An atomically thin sheet of Hf3S4Se2 was studied in PBE, where its ionization potential equals 6.0 eV.

the WZ AlAs (10-10) surface (13.8 Å thick film) was studied in PBE+D3(BJ), where its ionization potential equals 5.2 eV. When AlAs (F-43m) is measured, the ionisation energy is 6 eV.

The (100) surface of orthorhombic MgGeN2 [Pna21] (13.9 Å film) was studied in HSE06@PBE, where its ionization potential equals 5.8 eV.

The (001) surface of HfO2 [Pbca] (15.1 Å film) was studied in HSE06@PBE, where its ionization potential equals 8.4 eV.

An atomically thin sheet of ordered As2Te1.5Se1.5 was studied in RPBE+D3 (remark: doubtful), where its ionization potential equals 4.5 eV.

the Ge4SiSn (100) surface [No. 44] (6.1-Å-thick slab passivated with hydrogen) was studied in PBE, where its ionization potential equals 4.6 eV.

Within HSE06, an atomically thin sheet of HfS2Se2Sn [No. 6] (1L nanosheet) (remark: doubtful) is found to have an ionization potential of 6.3 eV.

Within PBEsol, the ordered PbS0.5Se0.5 (11-20) surface [No. 166] (8.6 Å thick film) is found to have an ionization potential of 4.8 eV.

the ordered SnSe0.5Te0.5 (11-20) surface [No. 166] (8.8 Å thick film) was studied in HSE03, where its ionization potential equals 4.8 eV.

An atomically thin sheet of GeSb2Te4 [No. 160] (1L nanosheet) was studied in LDA (remark: doubtful), where its ionization potential equals 4.8 eV.

The (010) surface plane of yttrium scandium nitride (YSc2N3) [No. 71] (9.4 Å thick film) was studied in HSE06, where its ionization potential equals 3.9 eV.

The (101) surface plane of nickel oxide (NiO) [No. 131] (7.3 Å thick film) was studied in PBEsol+U, where its ionization potential equals 6.1 eV. In experiments on NiO (phase not stated), the ionisation energy is 5.4 eV (approximate, p-type).